Calculated properties

According to DFT-LDA, K₂CaH₂Br₂ (P4/mmm) has a calculated smallest direct gap of 3.202 eV.

At the TPSS level, cubic PbHfO3 (Pm-3m) shows a mean electron mass of 0.26 m_e.